r2SCAN+rVV10 shifted to the HSE06 gap run on monoclinic C₁₂H₆Br₂Cu₂FeN₈ [C2/c] finished: 589 nm index of refraction with vibration direction approximately normal to (100) = 1.98, 589 nm refractive index for polarization 4° off the c-axis = 2.17, index of refraction along b at a wavelength of 589 nm = 2.40
r2SCAN+rVV10 shifted to the HSE06 gap run on tetragonal TcRb₂Br₂Cl₄ [I4/mmm] finished: refractive index at 589 nm (E ⊥ c) = 1.99, RI at 589 nm (along c) = 2.12
r2SCAN shifted to the HSE06 gap run on rhombohedral holmium scandium oxide Ho₃ScO₆ [R3̄] finished: refractive index at 589 nm (E ⊥ c) = 1.95, RI at 589 nm (along c) = 1.94
r2SCAN shifted to the HSE06 gap run on Sr6Pt(CN2)2N3 [P21212] finished: refractive index along the a axis at 589 nm = 3.27, index of refraction along b at a wavelength of 589 nm = 2.35, RI at 589 nm (along c) = 2.28
r2SCAN+rVV10 shifted to the HSE06 gap run on tetragonal TlRbH₂Cl₄ [I422] finished: refractive index at 589 nm (E ⊥ c) = 1.86, RI at 589 nm (along c) = 1.77
r2SCAN+U shifted to the HSE06 gap run on monoclinic tantalum vanadium oxide Ta₂VO₆ [C2/m] finished: index of refraction along b at a wavelength of 589 nm = 2.06, refractive index approximately perpendicular to (001) at a wavelength of 589 nm = 2.15, refractive index for 589 nm light polarised at an angle of 10° to the a-axis = 2.28
r2SCAN+U shifted to the HSE06 gap run on triclinic Fe₂V₃SbP₆O₂₄ [P1] finished: 589 nm refractive index for polarization 70° off the c-axis = 1.72, refractive index at 589 nm for light polarized at 18° to b = 1.74, refractive index for 589 nm light polarised at an angle of 20° to the a-axis = 1.78
r2SCAN+rVV10 shifted to the HSE06 gap run on monoclinic C₂H₁₀N₂O₈P₂Zn₂ [C2/c] finished: index of refraction along b at a wavelength of 589 nm = 1.61, 589 nm index of refraction with vibration direction approximately normal to (100) = 1.61, 589 nm refractive index for polarization 3° off the c-axis = 1.62
r2SCAN shifted to the HSE06 gap run on Cs2GeW3O12 [C2] finished: index of refraction along b at a wavelength of 589 nm = 2.10, 589 nm refractive index for polarization 50° off the c-axis = 2.15, refractive index for 589 nm light polarised at an angle of 17° to the a-axis = 2.19
r2SCAN+rVV10 shifted to the HSE06 gap run on triclinic YPSe₃S [P1̄] finished: 589 nm refractive index for polarization 45° off the c-axis = 2.56, refractive index at 589 nm for light polarized at 42° to b = 2.66, refractive index for 589 nm light polarised at an angle of 9° to the a-axis = 2.78
r2SCAN shifted to the HSE06 gap run on rhombohedral potassium thallium manganese oxide K₃Tl₃MnO₈ [R3̄m] finished: refractive index at 589 nm (E ⊥ c) = 2.36, RI at 589 nm (along c) = 2.04
r2SCAN+rVV10 shifted to the HSE06 gap run on orthorhombic Ag₃AsF₈ [C222] finished: refractive index along the a axis at 589 nm = 1.61, index of refraction along b at a wavelength of 589 nm = 1.61, RI at 589 nm (along c) = 1.63
r2SCAN+rVV10 shifted to the HSE06 gap run on rhombohedral Rb₈I₄Br₃Cl [R3̄m] finished: refractive index at 589 nm (E ⊥ c) = 1.68, RI at 589 nm (along c) = 1.69
r2SCAN+rVV10 shifted to the HSE06 gap run on monoclinic cesium potassium osmium bromide CsKOsBr₆ [C2] finished: RI (λ = 589 nm, ⊥ ab plane) = 2.02, refractive index along the a axis at 589 nm = 2.17, index of refraction along b at a wavelength of 589 nm = 2.25
r2SCAN shifted to the HSE06 gap run on K3GdNb2O8 [P-3m1] finished: refractive index at 589 nm (E ⊥ c) = 1.79, RI at 589 nm (along c) = 1.86
r2SCAN+rVV10 shifted to the HSE06 gap run on tetragonal TlICl [I4/mmm] finished: refractive index at 589 nm (E ⊥ c) = 2.07, RI at 589 nm (along c) = 3.13
r2SCAN+rVV10 shifted to the HSE06 gap run on C16H20N2 [P21/c] finished: index of refraction along b at a wavelength of 589 nm = 1.74, refractive index for 589 nm light polarised at an angle of 30° to the a-axis = 1.82, 589 nm refractive index for polarization 28° off the c-axis = 1.95
r2SCAN+U shifted to the HSE06 gap run on Li3Ni2CoO6 [C2/m] finished: refractive index along the a axis at 589 nm = 2.40, RI (λ = 589 nm, ⊥ ab plane) = 2.75, index of refraction along b at a wavelength of 589 nm = 2.97
r2SCAN shifted to the HSE06 gap run on BaTi2F10 [C2/c] finished: refractive index for 589 nm light polarised at an angle of 13° to the a-axis = 1.61, 589 nm refractive index for polarization 30° off the c-axis = 1.65, index of refraction along b at a wavelength of 589 nm = 1.65
r2SCAN shifted to the HSE06 gap run on rhombohedral manganese aluminum chromium sulfide Mn₂AlCr₃S₈ [R3̄m] finished: refractive index at 589 nm (E ⊥ c) = 2.93, RI at 589 nm (along c) = 2.92
r2SCAN shifted to the HSE06 gap run on trigonal EuCs₃Sb₂O₆ [P3̄m1] finished: refractive index at 589 nm (E ⊥ c) = 2.15, RI at 589 nm (along c) = 1.93
r2SCAN shifted to the HSE06 gap run on tetragonal UBa₂O₂N₂ [I4/mmm] finished: refractive index at 589 nm (E ⊥ c) = 3.10, RI at 589 nm (along c) = 2.35
r2SCAN+rVV10 shifted to the HSE06 gap run on rhombohedral barium calcium bismuth bromide BaCaBiBr [R3̄m] finished: refractive index at 589 nm (E ⊥ c) = 2.82, RI at 589 nm (along c) = 2.72
r2SCAN+U shifted to the HSE06 gap run on orthorhombic FrFePO₄·6H₂O [Imm2] finished: refractive index along the a axis at 589 nm = 1.56, index of refraction along b at a wavelength of 589 nm = 1.57, RI at 589 nm (along c) = 1.57